crystal & symmetry & case & method & remark & result \\
\hline
diffusion of the O vacancy along the (001) twin boundary in monoclinic HfO2 & - & Q = +2 & DD-PBE0 & not checked against measurements; no finite-size charge correction & migration barrier E$_m$, [100] direction 1.30 eV; migration barrier E$_m$, [010] direction 1.27 eV; minimum migration barrier over directions, relative to the bulk value 0.43 eV \\
AlAu & No. 11 & Al vacancy (V$_{Al}$), lattice parameter β = 92 deg & PBEsol & the same calculation in r2SCAN missed its lab check on diffusion in compounds & b-axis migration barrier 0.73 eV; total diffusion barrier along the b axis including defect formation, at stoichiometry and 300 °C 1.65 eV; E$_m$ (∥ b) from the lowest metastable minimum on the path 0.53 eV \\
diffusion of the pair of substitutional Ge and a vacancy on Si sites along the Σ19 (331)[1-10] symmetric tilt grain boundary in diamond-cubic Si & - & Q = 0 & DD-PBE0 & not checked against measurements; not relaxed in its magnetic state; its electronic state is unsure & migration barrier E$_m$, [1-10] direction 1.42 eV; migration barrier E$_m$, [11-6] direction 1.92 eV; minimum migration barrier over directions, relative to the bulk value 0.85 eV; migration barrier in the easiest direction minus the bulk's, plus the segregation energy -0.14 eV \\
tungsten silicide & No. 139 & vacancy-mediated migration of Ag, substituting for Si, as a complex with a vacant Si site & optB86b-vdW on r²SCAN geometries & not checked against measurements; activation energies built on it missed their lab check & in-plane migration barrier, (001) plane 0.57 eV; upper bound on the migration barrier for three-dimensional diffusion 1.58 eV; highest transition-state energy among the impurity hops, referenced to the ground-state impurity–vacancy complex 0.40 eV \\
molybdenum hemicarbide & No. 60 & interstitial Co diffusion, b > c > a & r2SCAN & not checked against measurements; a lower path may be missing & in-plane migration barrier, (010) plane 0.99 eV; barrier to long-range 3D migration 1.27 eV; highest saddle-point energy along the Co diffusion path relative to bulk Co 4.52 eV \\
HfZrO4 & Pc & He migration by the interstitial mechanism, an ordered alloy, path: the lowest for long-range travel within one plane, charge 0 & r2SCAN & not checked against measurements & activation barrier for hopping 1.40 eV \\
monoclinic ZrO2 & P21/c & Ni migration by the interstitial mechanism, path: the lowest for long-range travel within one plane, charge 0 & r2SCAN & not checked against measurements & activation barrier for hopping 1.70 eV; volume of migration, defined as +∂E$_m$/∂p 7.7 Å³; dE_m/dε for in-plane biaxial strain, (001) plane (ε > 0 in tension) -95 meV/%; slope of the hopping barrier versus tensile strain for uniaxial loading along [100] -66 meV/% \\
CuAu-I ordered InGaAs2 & P-4m2 & Zn migration by the interstitial mechanism, an ordered alloy, path: the lowest for long-range travel within one plane, charge +2 & PBEsol & not checked against measurements & activation barrier for hopping 0.60 eV \\
tantalum monocarbide & No. 225 & vacancy-mediated migration of Ag, substituting for C, as a complex with a vacant C site & optB86b-vdW on r²SCAN geometries & not checked against measurements; activation energies built on it missed their lab check & barrier to long-range 3D migration 3.29 eV; highest transition-state energy among the impurity hops, referenced to the ground-state impurity–vacancy complex 3.14 eV \\
NiSi & Pnma & Zn migration by the vacancy mechanism, on Si's site, paired with a vacancy of Si, axes b < a < c & RPBE on r²SCAN geometries & not checked against measurements; activation energies built on it missed their lab check & activation energy for migration in the [010] direction 1.23 eV; upper bound on the migration barrier for three-dimensional diffusion 1.42 eV; highest transition-state energy among the impurity hops, referenced to the ground-state impurity–vacancy complex 0.41 eV \\
cobalt disilicide & No. 225 & interstitial Ru diffusion & r2SCAN & not checked against measurements & barrier to long-range 3D migration 2.60 eV; highest saddle-point energy along the Ru diffusion path relative to bulk Ru 2.16 eV \\
rocksalt magnesia & - & interstitial Ga diffusion, path: the lowest for long-range travel, charge +1 & HSE06 & not checked against measurements & activation barrier for hopping 1.32 eV \\
zirconium mononitride & No. 225 & vacancy-mediated migration of Si, substituting for Zr, as a complex with a vacant Zr site & optB86b-vdW on r²SCAN geometries & not checked against measurements; activation energies built on it missed their lab check & barrier to long-range 3D migration 4.00 eV; highest transition-state energy among the impurity hops, referenced to the ground-state impurity–vacancy complex 1.24 eV \\
copper dialuminide & No. 140 & vacancy-mediated migration of Pd, substituting for Al, as a complex with a vacant Al site & RPBE on r²SCAN geometries & not checked against measurements; activation energies built on it missed their lab check & activation energy for migration in the [001] direction 0.66 eV; upper bound on the migration barrier for three-dimensional diffusion 0.72 eV; highest transition-state energy among the impurity hops, referenced to the ground-state impurity–vacancy complex 0.72 eV \\
W & Im-3m & Mo migration by the vacancy mechanism, on W's site, paired with a vacancy of W & RPBE on r²SCAN geometries & not checked against measurements & barrier to long-range 3D migration 1.65 eV; highest transition-state energy among the impurity hops, referenced to the ground-state impurity–vacancy complex 1.47 eV; impurity–vacancy binding energy (positive if attractive) 0.02 eV \\
hafnium mononitride & No. 225 & vacancy-mediated migration of Pt, substituting for Hf, as a complex with a vacant Hf site & r2SCAN & not checked against measurements; activation energies built on it missed their lab check & barrier to long-range 3D migration 3.64 eV; highest transition-state energy among the impurity hops, referenced to the ground-state impurity–vacancy complex 3.64 eV \\